Computed values

Compound & Symmetry & Case & Method & Remark & Result \\
\hline
monoclinic HfO2 & P21/c & F on O's site next to Lu on Hf's site, charge -1, spin 1/2, on the O site with 3 Hf at a mean 2.08 Å, about C1 symmetry, nucleus: Hf with 7 O at 2.04 to 2.24 Å, 3.53 Å from the atom with the most spin & DD-PBE0 on HSE06 geometries & - & site spin magnetisation (Voronoi-cell integration) 0.010 electrons \\
HfZrO4 (HZO) & Pc & complex of a Si substitutional on Hf and a Si substitutional on Hf, polar orthorhombic phase, Hf and Zr in alternate (001) planes, charge +1, spin 1/2, about C1 symmetry, nucleus: Si with 4 O at 1.64 to 1.67 Å, part of the defect, 2.88 Å from the atom with the most spin & DFT-HSE06 & a lower, rearranged state exists & site spin magnetisation (Voronoi-cell integration) -0.003 electrons; spin-up minus spin-down p occupation in the atom's PAW sphere -0.001 electrons; d-orbital spin population in the atom's PAW sphere -0.001 electrons \\